Simulation summary

* SrSnP [P4/nmm]: DFT (PBEsol) cell length a 4.324 Å, lattice parameter c 8.891 Å, mass per unit volume 4.741 g/cm³, mean nearest-neighbour distance 2.645 Å, separation of the closest pair of atoms 2.459 Å [measured: a = 4.345, c = 8.942 Å (NbCrN type)]
* ordered Ga0.5Al0.5As0.25P0.75 [Fmm2], Ge_Al center, site fraction 1/8: DFT (PBEsol) cell length a 7.785 Å, lattice constant b 7.847 Å, lattice parameter c 10.96 Å, average distance from the dopant site to its 4 nearest neighbors 2.413 Å, atomic volume change ΔΩ/Ω0 0.152 %
* Ta3NbC4 [P-6m2], O substituting for C (next to 5 Ta), 1 in 16: r2SCAN meta-GGA cell length a 3.700 Å, lattice parameter c 8.842 Å, average distance from the dopant site to its 5 nearest neighbors 2.228 Å, atomic volume change ΔΩ/Ω0 -0.051 %
* Cu4Zn [I4/m], Au_Zn center, dopant: Au, 16.7%: DFT (PBE) cell length a 5.801 Å, lattice parameter c 3.731 Å, average distance from the dopant site to its 12 nearest neighbors 2.654 Å, atomic volume change ΔΩ/Ω0 1.290 %
* InGaSSe [R3m], Sb substituting for Se, 1 in 7: PBE+D3(BJ) cell length a 3.863 Å, lattice parameter c 23.62 Å, average distance from the dopant site to its 3 nearest neighbors 2.621 Å, atomic volume change ΔΩ/Ω0 0.729 %
* TaNb2N3 [Amm2]: DFT (PBE) cell length a 2.888 Å, lattice constant b 2.958 Å, lattice parameter c 15.37 Å, mass per unit volume 10.34 g/cm³, mean nearest-neighbour distance 2.228 Å, separation of the closest pair of atoms 2.217 Å
* tetragonal perovskite SrHfO3: DFT (PBE) cell length a 5.788 Å, lattice parameter c 8.348 Å
* AgSn2 [Fm-3m], In_Sn center, site fraction 1/16: r2SCAN meta-GGA cell length a 6.731 Å, average distance from the dopant site to its 4 nearest neighbors 2.908 Å, atomic volume change ΔΩ/Ω0 -0.376 %
* Cu2O [Pn-3m], Hg substituting for Cu, 1 in 16: DFT (PBEsol) cell length a 4.324 Å, average distance from the dopant site to its 2 nearest neighbors 2.425 Å, atomic volume change ΔΩ/Ω0 3.957 %
* Mn3AgN [C222], Co substituting for Mn (site 2 of 2), 1 in 18: DFT (PBEsol) (remark: doubtful) cell length a 5.514 Å, lattice constant b 5.519 Å, lattice parameter c 3.785 Å, average distance from the dopant site to its 2 nearest neighbors 1.875 Å, atomic volume change ΔΩ/Ω0 -0.217 %
* ordered In0.4Ga0.4Al0.2As [Cm]: DFT (PBE) cell length a 7.251 Å, lattice constant b 4.186 Å, lattice parameter c 17.31 Å
* KLaZr2O6 [I-42m]: r2SCAN meta-GGA cell length a 5.746 Å, lattice parameter c 8.416 Å, mass per unit volume 5.456 g/cm³, mean nearest-neighbour distance 2.203 Å, average distance d_avg from Zr to the 6 nearest atoms 2.101 Å
* AlGa3P4 [P-43m], Sn substituting for Ga, 1 in 12: r2SCAN meta-GGA cell length a 5.483 Å, average distance from the dopant site to its 4 nearest neighbors 2.524 Å, atomic volume change ΔΩ/Ω0 1.308 %
* Re36SeN11 [R32]: DFT (PBEsol) cell length a 9.780 Å, lattice parameter c 21.47 Å
* CdNiTi2O6 [R3]: DFT (PBE) cell length a 5.194 Å, lattice parameter c 14.34 Å
* rutile VO2 [P42/mnm]: DFT (PBE) cell length a 4.589 Å, lattice parameter c 2.843 Å, mass per unit volume 4.602 g/cm³, mean nearest-neighbour distance 1.925 Å, separation of the closest pair of atoms 1.925 Å [measured: a = 4.551, c = 2.851 Å (rutile, 346 K), density = 4.65 g/cm³ (C4 (rutile type))]